Computed values

ωB97M-V/SMD//B3LYP-D4 run on aqueous-phase rupture of the Si–O linkage by the OH⁻ ion in hafnium silicate modeled as the cluster SiF3-OHf(OH)3, associative attack at 1 molar etchant, with 3 more water molecules included explicitly (remark: this method missed its lab check; the change with temperature is unreliable; the metal has fewer neighbors than in many solids, so may react far more easily than its film; the metal may hold too few waters; forms with a further bridge, which can be much lower, were left out) finished: Gibbs energy barrier at 80 °C (largest rise from the reactants or any minimum reached first) = 46.1 kJ/mol, log10 of the Eyring rate per bond in s⁻¹ (80 °C, 1 mol/L of etchant) = 6.0
ωB97M-V/SMD//B3LYP-D4 run on SiH2(GeH3)–GeH3 + H2O (aqueous Si–Ge cleavage, SiGe cluster model), direct mechanism in pure water, no adduct, 2 extra explicit H2O (remark: this method missed its lab check; the change with temperature is unreliable; rough, as its top isn't a saddle; ωB97M-V's barriers for Ge and SiGe are far above those from measured etch rates) finished: Gibbs energy barrier at 80 °C (largest rise from the reactants or any minimum reached first) = 135.0 kJ/mol, log10 of the Eyring rate per bond in s⁻¹ (80 °C, in pure water) = -7.1, Gibbs energy barrier at 160 °C (largest rise from the reactants or any minimum reached first) = 147.4 kJ/mol, log10 of the Eyring rate per bond in s⁻¹ (160 °C, in pure water) = -4.8
ωB97M-V/SMD//B3LYP-D4 run on hydrolysis of the Si–N bond in the silicon nitride cluster model SiF3-NHSi(OH)3 by water in aqueous solution, extra explicit H2O: 3, medium: pure water, mechanism: associative (remark: this method missed its lab check; the change with temperature is unreliable; ωB97M-V's Si-N barriers are far below those from measured etch rates) finished: Gibbs energy barrier at 80 °C (largest rise from the reactants or any minimum reached first) = 27.4 kJ/mol, log10 of the Eyring rate per bond in s⁻¹ (80 °C, in pure water) = 8.8, Gibbs energy barrier at 160 °C (largest rise from the reactants or any minimum reached first) = 43.0 kJ/mol, log10 of the Eyring rate per bond in s⁻¹ (160 °C, in pure water) = 7.8
ωB97M-V/SMD//B3LYP-D4 run on reaction Ge(GeH3)(OH)2-GeH3 + HF2⁻ (Ge-Ge cleavage, aqueous, Ge cluster model), reactants plus 2 explicit H2O, etchant conc. 1 M, direct non-adduct route (remark: this method missed its lab check; the change with temperature is unreliable; ωB97M-V's barriers for Ge and SiGe are far above those from measured etch rates) finished: Gibbs energy barrier at 80 °C (largest rise from the reactants or any minimum reached first) = 134.7 kJ/mol, log10 of the Eyring rate per bond in s⁻¹ (80 °C, 1 mol/L of etchant) = -7.1
ωB97M-V/SMD//B3LYP-D4 run on aqueous etch step in which H3PO4 breaks the Si-O bond of the Ga-silicate cluster Si(OH)3-OGa(OH)2(H2O), associative attack at 1 molar etchant, with 3 more water molecules included explicitly (remark: this method missed its lab check; the change with temperature is unreliable; the metal has fewer neighbors than in many solids, so may react far more easily than its film; the metal may hold too few waters; forms with a further bridge, which can be much lower, were left out) finished: Gibbs energy barrier at 80 °C (largest rise from the reactants or any minimum reached first) = 59.3 kJ/mol, log10 of the Eyring rate per bond in s⁻¹ (80 °C, 1 mol/L of etchant) = 4.1, Gibbs energy barrier at 160 °C (largest rise from the reactants or any minimum reached first) = 71.5 kJ/mol, log10 of the Eyring rate per bond in s⁻¹ (160 °C, 1 mol/L of etchant) = 4.3
ωB97M-V/SMD//B3LYP-D4 run on aqueous cleavage of the Si-O bond of Si(OH)3-OGe(OH)3 (a cluster model of SiGe's oxide) by HF2⁻ with NH4⁺, microsolvated by 3 additional H2O, c(preassociated etchant) = 1 mol/L, associative path (remark: this method missed its lab check; the change with temperature is unreliable) finished: Gibbs energy barrier at 80 °C (largest rise from the reactants or any minimum reached first) = 55.1 kJ/mol, log10 of the Eyring rate per bond in s⁻¹ (80 °C, 1 mol/L of preassociated etchant) = 4.7
ωB97M-V/SMD//B3LYP-D4 run on reaction of H3O⁺(aq) with the low-k SiOCH model cluster Si(CH3)(OH)2-OH that hydrolyzes the Si–O bond, associative attack at 1 molar etchant, with 3 more water molecules included explicitly (remark: this method missed its lab check; the change with temperature is unreliable; probably too high, as the hydronium must stay beside the bond) finished: Gibbs energy barrier at 80 °C (largest rise from the reactants or any minimum reached first) = 87.7 kJ/mol, log10 of the Eyring rate per bond in s⁻¹ (80 °C, 1 mol/L of etchant) = -0.1, Gibbs energy barrier at 160 °C (largest rise from the reactants or any minimum reached first) = 103.7 kJ/mol, log10 of the Eyring rate per bond in s⁻¹ (160 °C, 1 mol/L of etchant) = 0.5